Calculated properties

compound  symmetry  method  result  measured
Ti3VC2N2  P4mm, tetragonal  MS1  electronic density of states near the Fermi level (within about 0.2 eV) 0.348 states/eV per atom  -
HfTi2VN4  P3m1, trigonal  PBEsol  electronic density of states near the Fermi level (within about 0.2 eV) 0.498 states/eV per atom; Hill shear modulus 151.9 GPa; polycrystalline Young's modulus (Hill) 388.8 GPa; second-order elastic constant C11 543.9 GPa; second-order elastic constant C12 169.2 GPa; second-order elastic constant C13 148.4 GPa  -
MnAl  Pm-3m, cubic  LDA  electronic density of states near the Fermi level (within about 0.2 eV) 1.094 states/eV per atom; Fermi velocity averaged over the Fermi surface 2.678 10⁵ m/s; spin polarisation of the electronic states near the Fermi level -82.54 %; maximum atom-resolved spin moment 1.763 Bohr magnetons  MnAl (τ, P4/mmm): ordered moment = 1.94 μB (for Mn)
Mo2NiB2  Immm, orthorhombic  optPBE-vdW  electronic density of states near the Fermi level (within about 0.2 eV) 0.381 states/eV per atom  -